Calculated properties

compound, case, method, remark, result
amorphous GaZnO_x (Ga/Zn = 5/1), "O atom (bonded to 4 Ga; to 3 Ga without the defect; 2.90 Å from the defect) at an O vacancy with one H 2.9 Å away (charge -1; as H on metal; the missing O was bonded to 3 Ga; the metals nearest to the vacant site are Ga at 1.6 Å, Ga at 1.6 Å, Ga at 2.1 Å, Ga at 3.4 Å and Ga at 3.4 Å)", HSE06 on r²SCAN geometries, such values missed their lab check; a learned potential made the glass; metals trap two of the electrons, electric quadrupole coupling constant C_Q of the O-17 nucleus 3.50 MHz
amorphous In-Ga oxide (In:Ga = 2:1), "O atom (bonded to 3 In and 1 Ga; 3.61 Å from the defect) at interstitial H (charge +1; as a hydroxyl; nearest metals Ga at 2.4 Å, In at 2.6 Å, Ga at 2.9 Å, In at 2.9 Å and In at 3.1 Å)", LAK on r²SCAN geometries, such values missed their lab check; a learned potential made the glass, electric quadrupole coupling constant C_Q of the O-17 nucleus 2.60 MHz
amorphous GaZnO_x (Ga/Zn = 1/1), "O atom (bonded to 1 Ga and 2 Zn; 3.68 Å from the defect) at interstitial H (charge -1; as a hydroxyl; nearest metals Zn at 2.4 Å, Zn at 2.4 Å, Zn at 2.5 Å, Zn at 2.6 Å and Ga at 2.7 Å)", HSE06 on r²SCAN geometries, such values missed their lab check; a learned potential made the glass; metals trap two of the electrons; includes a lasting rearrangement of the glass, electric quadrupole coupling constant C_Q of the O-17 nucleus 4.24 MHz
amorphous InGaO_x (In/Ga = 1/1), "O atom (bonded to 1 In and 2 Ga; to 2 In and 2 Ga without the defect; 1.93 Å from the defect) at an O vacancy (charge +2; the missing O was bonded to 3 In and 1 Ga; nearest metals In at 2.4 Å, In at 2.4 Å, Ga at 2.5 Å, In at 2.6 Å and Ga at 3.1 Å)", DFT-r2SCAN, such values missed their lab check; a learned potential made the glass; includes a lasting rearrangement of the glass, electric quadrupole coupling constant C_Q of the O-17 nucleus 4.53 MHz; asymmetry η_Q of the quadrupole coupling tensor 0.51
amorphous InZnO_x (In/Zn = 1/3), "O atom (bonded to 3 In and 1 Zn; 3.05 Å from the defect) at an O vacancy (charge +2; the missing O was bonded to 4 Zn; nearest metals Zn at 1.5 Å, Zn at 1.9 Å, Zn at 2.8 Å, Zn at 2.9 Å and Zn at 3.0 Å)", DFT-r2SCAN, such values missed their lab check; a learned potential made the glass; includes a lasting rearrangement of the glass, electric quadrupole coupling constant C_Q of the O-17 nucleus 3.17 MHz; asymmetry η_Q of the quadrupole coupling tensor 0.62
amorphous InGaO_x (In/Ga = 1/2), "O atom (bonded to 2 In and 1 Ga; 2.69 Å from the defect) at interstitial H (charge +1; as a hydroxyl; nearest metals Ga at 2.2 Å, Ga at 2.4 Å, Ga at 2.5 Å, In at 2.9 Å and Ga at 3.3 Å)", HSE06 on r²SCAN geometries, such values missed their lab check; a learned potential made the glass, electric quadrupole coupling constant C_Q of the O-17 nucleus 6.25 MHz
amorphous In-Zn oxide (In:Zn = 1:5), "O atom (bonded to 2 In and 1 Zn; 3.10 Å from the defect) at an O vacancy holding one H (charge +1; as H on metal; the missing O was bonded to 2 In and 2 Zn; nearest metals Zn at 1.9 Å, In at 2.2 Å, In at 2.4 Å, Zn at 2.7 Å and Zn at 3.6 Å)", DFT-r2SCAN, such values missed their lab check; a learned potential made the glass, electric quadrupole coupling constant C_Q of the O-17 nucleus 4.75 MHz; asymmetry η_Q of the quadrupole coupling tensor 0.45
amorphous 1:4:1 indium-gallium-zinc oxide, "O atom (bonded to 2 In, 1 Ga and 1 Zn; 2.97 Å from the defect) at an O vacancy (charge 0; the missing O was bonded to 2 Ga and 1 Zn; nearest metals Zn at 1.3 Å, Ga at 1.5 Å, Ga at 2.9 Å, Ga at 3.2 Å and Ga at 3.3 Å)", LAK on r²SCAN geometries, such values missed their lab check; a learned potential made the glass, electric quadrupole coupling constant C_Q of the O-17 nucleus -2.25 MHz